First-principles data

Pt12In3Al (space group P4/mmm) was studied in r2SCAN meta-GGA, where its average interband dielectric loss factor ε″ over the 800–2500 nm band equals 26. Within r2SCAN meta-GGA, Cu4Au4Sn (space group I4/m) is found to have an average interband dielectric loss factor ε″ over the 800–2500 nm band of 46. Within r2SCAN meta-GGA, Zr2TaRu5B2 (space group P4/mbm) is found to have an average interband dielectric loss factor ε″ over the 800–2500 nm band of 13. Within r2SCAN meta-GGA, Mn3Ni (space group P4/mmm) is found to have an average interband dielectric loss factor ε″ over the 800–2500 nm band of 23. SmNiGe2 (space group Cmcm) was studied in r2SCAN meta-GGA, where its average interband dielectric loss factor ε″ over the 800–2500 nm band equals 25. Ba2Pd5Sb4 (space group Fmmm) was studied in r²SCAN+rVV10, where its average interband dielectric loss factor ε″ over the 800–2500 nm band equals 30. Within r2SCAN meta-GGA, La3Mg2Ga (space group P-3m1) is found to have an average interband dielectric loss factor ε″ over the 800–2500 nm band of 32. Within r2SCAN meta-GGA, Rh3Zn2Si2 (space group R-3m) is found to have an average interband dielectric loss factor ε″ over the 800–2500 nm band of 22. Within r²SCAN+rVV10, Y6Sb3AsSe2 (space group C2/m) is found to have an average interband dielectric loss factor ε″ over the 800–2500 nm band of 1.6. YCo2B2 (space group I4/mmm) was studied in r2SCAN meta-GGA, where its average interband dielectric loss factor ε″ over the 800–2500 nm band equals 22. Within r2SCAN meta-GGA, Y2Zn2Te (space group P-6m2) is found to have an average interband dielectric loss factor ε″ over the 800–2500 nm band of 26. Y3Pd12Sb (space group P4/mmm) was studied in r2SCAN meta-GGA, where its average interband dielectric loss factor ε″ over the 800–2500 nm band equals 27. Within r2SCAN meta-GGA, Hf3Ni12Sn (space group P4/mmm) is found to have an average interband dielectric loss factor ε″ over the 800–2500 nm band of 34. Within r2SCAN meta-GGA, La2Ga3 (space group Cmce) is found to have an average interband dielectric loss factor ε″ over the 800–2500 nm band of 30. Within r2SCAN meta-GGA, Zr10AlSnSb4 (space group I422) is found to have an average interband dielectric loss factor ε″ over the 800–2500 nm band of 35. Within r2SCAN meta-GGA, Ti5Ru4Rh (space group P4/mmm) is found to have an average interband dielectric loss factor ε″ over the 800–2500 nm band of 26. Within r2SCAN meta-GGA, HfPd6Cu5 (space group Cmmm) is found to have an average interband dielectric loss factor ε″ over the 800–2500 nm band of 31. Within r2SCAN meta-GGA, Hf4CuAg (space group P4/mmm) is found to have an average interband dielectric loss factor ε″ over the 800–2500 nm band of 37. Sc2Pd5Au (space group Pbam) was studied in r2SCAN meta-GGA, where its average interband dielectric loss factor ε″ over the 800–2500 nm band equals 6.9. VMn5Al4 (space group P4/mmm) was studied in r2SCAN meta-GGA, where its average interband dielectric loss factor ε″ over the 800–2500 nm band equals 24. Within r2SCAN meta-GGA, HfPt7 (space group I4/mmm) is found to have an average interband dielectric loss factor ε″ over the 800–2500 nm band of 63. RhPt (space group C2/m) was studied in r2SCAN meta-GGA, where its average interband dielectric loss factor ε″ over the 800–2500 nm band equals 72. Within r²SCAN+rVV10, Sn3PSe2 (space group I4/mmm) is found to have an average interband dielectric loss factor ε″ over the 800–2500 nm band of 26. Hf6CuZn5 (space group Immm) was studied in r2SCAN meta-GGA, where its average interband dielectric loss factor ε″ over the 800–2500 nm band equals 27.